formula & space group & case & theory & density of states within about 0.4 eV of the Fermi energy [states/eV per atom] \\
\hline
tetragonal CGe$_{4}$Sn & I$\bar{4}$m2 & gallium atom occupying a germanium lattice site (GaGe) (next to 2 Ge and 2 Sn), sublattice concentration 1/20 & hybrid DFT (HSE06) & 0.110 \\
tetragonal AlFe$_{3}$Si$_{2}$ & P4/mmm & cobalt atom occupying an iron lattice site (CoFe) (next to 4 Al, 6 Fe and 4 Si), sublattice concentration 1/12 & AM05 & 0.543 \\